Calculated properties

SiGe (F-43m) with Sn replacing 0.926% of the Si atoms (2.2×10²⁰ cm⁻³), ordered alloy, periodic array of neutral dopants, at the undoped r2SCAN lattice, no spin-orbit coupling by TASK on r2SCAN geometries (remark: not checked against measurements) => L-valley energy relative to the conduction band minimum in the undoped host 0.541 eV, change with doping in the height of the L valley above the conduction band edge -0.006 eV
GaAs (F-43m) with N on 1.56% of the As sites (3.4×10²⁰ cm⁻³), periodic array of neutral dopants, at the undoped r2SCAN lattice, no spin-orbit coupling by TASK on r2SCAN geometries (remark: not checked against measurements) => L-valley energy relative to the conduction band minimum in the undoped host 0.338 eV
bulk GaAs (F-43m) in which Be substitutes for 6.25% of the Ga (N_Be = 1.4×10²¹ cm⁻³), periodic array of neutral dopants, at the undoped r2SCAN lattice, no spin-orbit coupling by LAK on r2SCAN geometries (remark: not checked against measurements) => L-valley energy relative to the conduction band minimum in the undoped host 0.276 eV, change with doping in the height of the L valley above the conduction band edge -0.035 eV
SiGe (F-43m) with Sn replacing 3.7% of the Si atoms (8.7×10²⁰ cm⁻³), ordered alloy, periodic array of neutral dopants, at the undoped r2SCAN lattice, no spin-orbit coupling by r²SCAN (remark: not checked against measurements) => L-valley energy relative to the conduction band minimum in the undoped host 0.421 eV, change with doping in the height of the L valley above the conduction band edge 0.011 eV
SiGe (F-43m) with Sn on 6.25% of the Ge sites (1.5×10²¹ cm⁻³), ordered alloy, periodic array of neutral dopants, at the undoped r2SCAN lattice, no spin-orbit coupling by TASK on r2SCAN geometries (remark: not checked against measurements) => L-valley energy relative to the conduction band minimum in the undoped host 0.541 eV, change with doping in the height of the L valley above the conduction band edge 0.053 eV
SiGe (F-43m) with Tl replacing 3.12% of the Ge atoms (7.3×10²⁰ cm⁻³), ordered alloy, periodic array of neutral dopants, at the undoped r2SCAN lattice, no spin-orbit coupling by LAK on r2SCAN geometries (remark: not checked against measurements) => L-valley energy relative to the conduction band minimum in the undoped host 0.451 eV, change with doping in the height of the L valley above the conduction band edge 0.008 eV
SiGe (F-43m) with B replacing 3.12% of the Si atoms (7.3×10²⁰ cm⁻³), ordered alloy, periodic array of neutral dopants, at the undoped r2SCAN lattice, no spin-orbit coupling by HSE06 on r2SCAN geometries (remark: not checked against measurements) => L-valley energy relative to the conduction band minimum in the undoped host 0.427 eV, change with doping in the height of the L valley above the conduction band edge -0.026 eV
SiGe (F-43m) with Sn replacing 3.12% of the Si atoms (7.3×10²⁰ cm⁻³), ordered alloy, periodic array of neutral dopants, at the undoped r2SCAN lattice, no spin-orbit coupling by TASK on r2SCAN geometries (remark: not checked against measurements) => L-valley energy relative to the conduction band minimum in the undoped host 0.541 eV, change with doping in the height of the L valley above the conduction band edge 0.016 eV
SiGe (F-43m) with Ga on 6.25% of the Ge sites (1.5×10²¹ cm⁻³), ordered alloy, periodic array of neutral dopants, at the undoped r2SCAN lattice, no spin-orbit coupling by TASK on r2SCAN geometries (remark: not checked against measurements) => L-valley energy relative to the conduction band minimum in the undoped host 0.541 eV, change with doping in the height of the L valley above the conduction band edge 0.034 eV
SiGe (F-43m) with B on 0.926% of the Si sites (2.2×10²⁰ cm⁻³), ordered alloy, periodic array of neutral dopants, at the undoped r2SCAN lattice, no spin-orbit coupling by r²SCAN (remark: not checked against measurements) => L-valley energy relative to the conduction band minimum in the undoped host 0.421 eV, change with doping in the height of the L valley above the conduction band edge -0.008 eV
SiGe (F-43m) with Tl on 6.25% of the Ge sites (1.5×10²¹ cm⁻³), ordered alloy, periodic array of neutral dopants, at the undoped r2SCAN lattice, no spin-orbit coupling by HSE06 on r2SCAN geometries (remark: not checked against measurements) => L-valley energy relative to the conduction band minimum in the undoped host 0.426 eV, change with doping in the height of the L valley above the conduction band edge 0.040 eV
SiGe (F-43m) with In replacing 1.56% of the Ge atoms (3.7×10²⁰ cm⁻³), ordered alloy, periodic array of neutral dopants, at the undoped r2SCAN lattice, no spin-orbit coupling by TASK on r2SCAN geometries (remark: not checked against measurements) => L-valley energy relative to the conduction band minimum in the undoped host 0.541 eV, change with doping in the height of the L valley above the conduction band edge -0.005 eV
GaAs (F-43m) with S on 6.25% of the As sites (1.4×10²¹ cm⁻³), periodic array of neutral dopants, at the undoped r2SCAN lattice, no spin-orbit coupling by r²SCAN (remark: not checked against measurements) => L-valley energy relative to the conduction band minimum in the undoped host 0.411 eV, change with doping in the height of the L valley above the conduction band edge 0.118 eV
GaAs (F-43m) with Te replacing 3.12% of the As atoms (6.9×10²⁰ cm⁻³), periodic array of neutral dopants, at the undoped r2SCAN lattice, no spin-orbit coupling by LAK on r2SCAN geometries (remark: not checked against measurements) => L-valley energy relative to the conduction band minimum in the undoped host 0.269 eV, change with doping in the height of the L valley above the conduction band edge -0.014 eV
GaAs (F-43m) with Si replacing 1.56% of the Ga atoms (3.4×10²⁰ cm⁻³), periodic array of neutral dopants, at the undoped r2SCAN lattice, no spin-orbit coupling by LAK on r2SCAN geometries (remark: not checked against measurements) => L-valley energy relative to the conduction band minimum in the undoped host 0.271 eV, change with doping in the height of the L valley above the conduction band edge 0.014 eV
GaAs (F-43m) with Se replacing 3.12% of the As atoms (6.9×10²⁰ cm⁻³), periodic array of neutral dopants, at the undoped r2SCAN lattice, no spin-orbit coupling by TASK on r2SCAN geometries (remark: not checked against measurements) => L-valley energy relative to the conduction band minimum in the undoped host 0.337 eV, change with doping in the height of the L valley above the conduction band edge 0.050 eV
GaAs (F-43m) with Cd replacing 1.56% of the Ga atoms (3.4×10²⁰ cm⁻³), periodic array of neutral dopants, at the undoped r2SCAN lattice, no spin-orbit coupling by TASK on r2SCAN geometries (remark: not checked against measurements) => L-valley energy relative to the conduction band minimum in the undoped host 0.338 eV, change with doping in the height of the L valley above the conduction band edge 0.001 eV
SiGe (F-43m) with P replacing 0.926% of the Ge atoms (2.2×10²⁰ cm⁻³), ordered alloy, periodic array of neutral dopants, at the undoped r2SCAN lattice, no spin-orbit coupling by TASK on r2SCAN geometries (remark: not checked against measurements) => L-valley energy relative to the conduction band minimum in the undoped host 0.541 eV, change with doping in the height of the L valley above the conduction band edge 0.037 eV
bulk GaAs (F-43m) in which Se substitutes for 6.25% of the As (N_Se = 1.4×10²¹ cm⁻³), periodic array of neutral dopants, at the undoped r2SCAN lattice, no spin-orbit coupling by r²SCAN (remark: not checked against measurements) => L-valley energy relative to the conduction band minimum in the undoped host 0.411 eV, change with doping in the height of the L valley above the conduction band edge 0.062 eV
GaAs (F-43m) with Mg on 6.25% of the Ga sites (1.4×10²¹ cm⁻³), periodic array of neutral dopants, at the undoped r2SCAN lattice, no spin-orbit coupling by HSE06 on r2SCAN geometries (remark: not checked against measurements) => L-valley energy relative to the conduction band minimum in the undoped host 0.414 eV, change with doping in the height of the L valley above the conduction band edge -0.035 eV
SiGe (F-43m) with P replacing 3.7% of the Ge atoms (8.7×10²⁰ cm⁻³), ordered alloy, periodic array of neutral dopants, at the undoped r2SCAN lattice, no spin-orbit coupling by r²SCAN (remark: not checked against measurements) => L-valley energy relative to the conduction band minimum in the undoped host 0.421 eV, change with doping in the height of the L valley above the conduction band edge -0.032 eV
GaAs (F-43m) with Bi replacing 1.56% of the As atoms (3.4×10²⁰ cm⁻³), periodic array of neutral dopants, at the undoped r2SCAN lattice, no spin-orbit coupling by LAK on r2SCAN geometries (remark: not checked against measurements) => L-valley energy relative to the conduction band minimum in the undoped host 0.271 eV, change with doping in the height of the L valley above the conduction band edge -0.001 eV
GaAs (F-43m) with Mg replacing 3.12% of the Ga atoms (6.9×10²⁰ cm⁻³), periodic array of neutral dopants, at the undoped r2SCAN lattice, no spin-orbit coupling by TASK on r2SCAN geometries (remark: not checked against measurements) => L-valley energy relative to the conduction band minimum in the undoped host 0.337 eV, change with doping in the height of the L valley above the conduction band edge 0.009 eV
SiGe (F-43m) with Sb replacing 3.7% of the Ge atoms (8.7×10²⁰ cm⁻³), ordered alloy, periodic array of neutral dopants, at the undoped r2SCAN lattice, no spin-orbit coupling by HSE06 on r2SCAN geometries (remark: not checked against measurements) => L-valley energy relative to the conduction band minimum in the undoped host 0.430 eV, change with doping in the height of the L valley above the conduction band edge 0.032 eV